Computed values

| Crystal | Case | Method | Remark | Φ (with adsorbate) [eV] |
|---|---|---|---|---|
| pristine ruthenium (0001) substrate | intact adsorbed AsH3, coverage 0.99 per nm² | r2SCAN on r2SCAN+rVV10 geometries | at best metastable, as a reacted form is lower | 4.42 |